Compound & Space group & System & Functional & Remark & Result \\
\hline
CuNiO2 & C2/m & (11-2) surface, ending in O over CuNi & r²SCAN+U & - & μ$_{loc}$ (topmost Cu atoms) 0.52 μB; μ$_{loc}$ (topmost Ni atoms) 1.64 μB \\
karrooite (MgTi2O5) & Cmcm & Nb on Ti's site & r²SCAN with HSE06 band edges & further charges may be stable & PL FWHM (300 K, hole capture, initial charge 0) 0.51 eV \\
monoclinic zirconium(IV) oxide & - & chlorine-for-oxygen substitution adjacent to an aluminum-for-zirconium substitution & DFT-HSE06 & - & binding energy (positive if bound) for Al$_\text{Zr}$′ + Cl$_\text{O}^{•}$ -> (Al$_\text{Zr}$-Cl$_\text{O}$)$^{×}$ 1.77 eV; binding energy (positive if bound) for Al$_\text{Zr}$′ + Cl$_\text{O}^{×}$ -> (Al$_\text{Zr}$-Cl$_\text{O}$)′ 1.55 eV \\
rock salt magnesium selenide & - & copper-for-magnesium substitution & r²SCAN with HSE06 band edges & further charges may be stable & free-to-bound emission linewidth at 300 K (electron capture in charge state 0) 0.36 eV \\
In$_4$IrCa (001) surface & No. 51 & outermost layer Ca, subsurface 2 In & DFT-r2SCAN & - & work function φ 3.45 eV \\
BaTe$_2$F$_{10}$ (40$\bar{1}$) surface & No. 15 & outermost layer F (out of 3 F), subsurface TeF (out of TeF$_2$), F (out of TeF$_2$), 2 F (out of 3 F) and Ba, from the bulk band edges & r²SCAN+rVV10 & - & ionization energy 7.59 eV \\
RuSrBa$_2$O$_6$ (101) surface & No. 87 & outermost layer a half layer of Sr, subsurface O & DFT-r2SCAN & - & mean of the two principal surface stresses (tension positive) 1.2 N/m \\
monoclinic gallium sesquioxide & - & titanium-for-gallium substitution adjacent to a beryllium-for-gallium substitution & PBE0 & the host may rearrange around Be_Ga–Ti_Ga(+2) & binding energy (positive if bound) for Be$_\text{Ga}^{•}$ + Ti$_\text{Ga}^{•}$ -> (Be$_\text{Ga}$-Ti$_\text{Ga}$)$^{••}$ -0.17 eV \\
PtMgSr$_3$O$_6$ (01$\bar{1}$2) surface & No. 167 & outermost layer O, subsurface Sr, from the bulk band edges & DFT-HSE06 & - & electron affinity (EA) 1.01 eV \\
CdN$_4$H$_{12}$B$_6$O$_{10}$ (110) surface & No. 43 & outermost layer H (out of NH$_4$B$_2$O$_2$), subsurface a half layer of O, B, NH$_3$B$_2$O$_2$ (out of NH$_4$B$_2$O$_2$) and H$_2$O$_2$ & r²SCAN+rVV10 & - & γ$_{surf}$ 0.77 J m⁻² \\
AgCr2Te4 & Fd-3m & (110) surface, ending in half a plane of Te over Cr & r²SCAN+rVV10 & - & work function φ 4.76 eV \\
B1 scandium(III) nitride & - & carbon-for-nitrogen substitution & r²SCAN with HSE06 band edges & - & (0/−1) CTL above the VBM 0.00 eV; (0/−1) CTL below the CBM 0.92 eV \\